baddeleyite-type hafnium(IV) oxide, interstitial Ti, N↑ − N↓ equivalent to 0 μB at q = +4 and 1 μB at q = +3 by HSE -> mass-weighted displacement ΔQ between charge states +4 and +3 3.67 amu^½ Å, maximum atomic displacement between charge states +4 and +3 0.29 Å
alpha-quartz silicon(IV) oxide, Si interstitial, net spin moment: 0 μB for charge +4, 1 μB for charge +3, metastable defect configuration for charge +4 by HISS (remark: one charge is never the lowest (negative U); an unsure charge correction) -> mass-weighted displacement ΔQ between charge states +4 and +3 9.23 amu^½ Å, maximum atomic displacement between charge states +4 and +3 0.71 Å
wurtzite gallium mononitride (P6₃mc, No. 186), interstitial W, N↑ − N↓ equivalent to 1 μB at q = +1 and 0 μB at q = 0 by DD-r2SCAN (remark: the same atoms are lower as another defect) -> mass-weighted displacement ΔQ between charge states +1 and 0 2.32 amu^½ Å, maximum atomic displacement between charge states +1 and 0 0.10 Å
H_i near the m-ZrO₂(001)/a-SiO₂ interface, 6.3 Å from interface 1 in a-SiO₂, bonded to 1 O for q = +1 and to 1 Si for q = -1 by HSE (remark: one site in one model; a metastable level; this method missed its lab check; includes rebonding) -> mass-weighted displacement ΔQ between charge states +1 and 0 4.6 amu^½ Å